Simulation summary

When a C substitutional on Al in Al7ScN8 [Cm] (chemically ordered alloy, 2a site, 4 N neighbors, mean bond length 1.91 Å) is calculated with r2SCAN with HSE06 band edges (remark: the host's gap may be too narrow; this method missed its lab check), the transition level ε(1+/1-) measured from the VBM is 3.36 eV, the transition level ε(1+/1-) measured down from the CBM is 1.99 eV, the transition level ε(1-/2-) measured from the VBM is 4.92 eV and the transition level ε(1-/2-) measured down from the CBM is 0.43 eV.